{"formula": "TiHf2NbO8", "sg": "Cmmm, No. 65", "case": "+2.4% equibiaxial strain in (001), other strain components zero", "xc": "PBEsol", "mean distance to the nearest neighbour [Å]": 2.044, "shortest distance from Hf to its first shell of neighbours [Å]": 2.059, "longest distance from Hf to its first shell of neighbours [Å]": 2.135}
{"formula": "Ti3ReS8", "sg": "P-6m2, No. 187", "case": "at the lattice parameters of Mo3ReS8", "xc": "PBE+D3(BJ)", "mean distance to the nearest neighbour [Å]": 2.385, "mean distance from the Ti site to its 6 nearest neighbours [Å]": 2.387}
{"formula": "Li2H6SeSO10", "sg": "P1", "case": "+1.6% biaxial strain in the (010) plane, other dimensions held", "xc": "PBEsol", "mean distance to the nearest neighbour [Å]": 1.328, "shortest distance from Se to its first shell of neighbours [Å]": 1.634, "longest distance from Se to its first shell of neighbours [Å]": 1.735}
{"formula": "BST50", "sg": "Fm-3m, No. 225", "case": "-3% [001] uniaxial strain, lateral dimensions fixed", "xc": "PBE", "mean distance to the nearest neighbour [Å]": 2.128, "shortest distance from O to its first shell of neighbours [Å]": 1.935, "longest distance from O to its first shell of neighbours [Å]": 1.995}
{"formula": "cubic HfO2", "sg": "Fm-3m", "xc": "PBEsol", "remark": "doubtful", "mean distance to the nearest neighbour [Å]": 2.185, "lattice constant a [Å]": 5.047, "mean distance from the Hf site to its 8 nearest neighbours [Å]": 2.185, "expt.": "a = 5.11 Å (cubic)"}
{"formula": "PbSnCSe", "sg": "R3m", "case": "on the lattice of PbSnCS", "xc": "rev-vdW-DF2", "mean distance to the nearest neighbour [Å]": 2.471, "mean distance from the Se site to its 4 nearest neighbours [Å]": 2.825}
{"formula": "NiAuSn8", "sg": "C222, No. 21", "case": "at the lattice parameters of PdAuSn8", "xc": "PBEsol", "mean distance to the nearest neighbour [Å]": 2.730, "mean distance from the Ni site to its 8 nearest neighbours [Å]": 2.714}
{"formula": "YNb3C3", "sg": "P-6m2, No. 187", "case": "+3% equibiaxial strain in (0001), other strain components zero", "xc": "PBE", "mean distance to the nearest neighbour [Å]": 2.183, "shortest distance from Nb to its first shell of neighbours [Å]": 2.067, "longest distance from Nb to its first shell of neighbours [Å]": 2.333}
{"formula": "CdZnS2", "sg": "P3m1, No. 156", "case": "-4.5% equibiaxial strain in (0001), other strain components zero", "xc": "PBE", "mean distance to the nearest neighbour [Å]": 2.359, "shortest distance from S to its first shell of neighbours [Å]": 2.289, "longest distance from S to its first shell of neighbours [Å]": 2.481}
{"formula": "GeBi4Te7", "sg": "P-3m1, No. 164", "case": "shear strain of +6.75% between the [1-100] and [0001] directions", "xc": "rev-vdW-DF2", "mean distance to the nearest neighbour [Å]": 3.038, "shortest distance from Ge to its first shell of neighbours [Å]": 2.961, "longest distance from Ge to its first shell of neighbours [Å]": 3.039}
{"formula": "Li3Ge", "sg": "Fm-3m", "xc": "PBEsol", "remark": "doubtful", "mean distance to the nearest neighbour [Å]": 2.686, "lattice constant a [Å]": 6.203, "mean distance from the Ge site to its 8 nearest neighbours [Å]": 2.686}
{"formula": "SnGe3", "sg": "P3m1, No. 156", "case": "+1.6% equibiaxial strain in (0001), other strain components zero", "xc": "PBEsol", "mean distance to the nearest neighbour [Å]": 2.536, "shortest distance from Sn to its first shell of neighbours [Å]": 2.616, "longest distance from Sn to its first shell of neighbours [Å]": 2.668}
{"formula": "germanium dioxide", "sg": "C2/m, No. 12", "case": "at the lattice parameters of TiO2", "xc": "PBE", "mean distance to the nearest neighbour [Å]": 1.861, "mean distance from the Ge site to its first shell of neighbours [Å]": 1.939}
{"formula": "LuNi4P2", "sg": "P4_2/mnm, No. 136", "case": "+1.5% equibiaxial strain in (100), other strain components zero", "xc": "PBEsol", "mean distance to the nearest neighbour [Å]": 2.346, "shortest distance from Lu to its first shell of neighbours [Å]": 2.762, "longest distance from Lu to its first shell of neighbours [Å]": 3.146}
{"formula": "ZrSnSe4", "case": "two-dimensional structure", "xc": "PBEsol", "mean distance to the nearest neighbour [Å]": 2.685, "height between the outermost atoms [Å]": 3.198, "lattice constant a [Å]": 3.716, "lattice constant b [Å]": 6.686, "mean distance from the Se site to its 3 nearest neighbours [Å]": 2.705}
{"formula": "AlBN2", "sg": "Cm, No. 8", "case": "+4.5% [010] uniaxial strain, lateral dimensions fixed", "xc": "PBEsol", "mean distance to the nearest neighbour [Å]": 1.606, "shortest distance from Al to its first shell of neighbours [Å]": 1.873, "longest distance from Al to its first shell of neighbours [Å]": 2.186}
{"formula": "TiV2NbO8", "sg": "Pm, No. 6", "case": "+3% [001] uniaxial strain, lateral dimensions fixed", "xc": "PBEsol", "remark": "doubtful: a control may not isolate what it is meant to, or may not be quite as described", "mean distance to the nearest neighbour [Å]": 1.851, "shortest distance from Nb to its first shell of neighbours [Å]": 1.841, "longest distance from Nb to its first shell of neighbours [Å]": 1.993}
{"formula": "Ga5PAs4", "sg": "I-4", "case": "+1.5% biaxial strain in the (001) plane, other dimensions held", "xc": "PBE", "mean distance to the nearest neighbour [Å]": 2.465, "shortest distance from As to its first shell of neighbours [Å]": 2.505, "longest distance from As to its first shell of neighbours [Å]": 2.513}
{"formula": "Ga2TeSe", "sg": "R3m, No. 160", "xc": "PBE+D3(BJ)", "mean distance to the nearest neighbour [Å]": 2.513, "lattice constant a [Å]": 3.937, "lattice constant c [Å]": 24.28, "mean distance from the Ga site to its 4 nearest neighbours [Å]": 2.548}
{"formula": "Li5AgO2S", "sg": "P4/mmm, No. 123", "case": "+1.5% [100] uniaxial strain, lateral dimensions fixed", "xc": "PBEsol", "mean distance to the nearest neighbour [Å]": 2.019, "shortest distance from Li to its first shell of neighbours [Å]": 1.919, "longest distance from Li to its first shell of neighbours [Å]": 2.033}
{"formula": "Cd4Sn2S4TeSe", "sg": "Amm2", "case": "on the lattice of Pb4Sn2S4TeSe", "xc": "PBE", "mean distance to the nearest neighbour [Å]": 2.695, "mean distance from the Cd site to its first shell of neighbours [Å]": 3.066}
{"formula": "Sn4S3Te", "sg": "R-3m, No. 166", "case": "at the lattice parameters of Ge4S3Te", "xc": "r2SCAN", "mean distance to the nearest neighbour [Å]": 2.746, "mean distance from the Sn site to its 6 nearest neighbours [Å]": 2.775}
{"formula": "Co3NiSi4", "sg": "R3, No. 146", "case": "at the lattice parameters of Co3PdSi4", "xc": "PBEsol", "mean distance to the nearest neighbour [Å]": 2.346, "mean distance from the Ni site to its 13 nearest neighbours [Å]": 2.579}
{"formula": "anatase-type tin dioxide", "case": "+2.4% equibiaxial strain in (001), other strain components zero", "xc": "PBEsol", "mean distance to the nearest neighbour [Å]": 2.079, "shortest distance from O to its first shell of neighbours [Å]": 2.079, "longest distance from O to its first shell of neighbours [Å]": 2.112}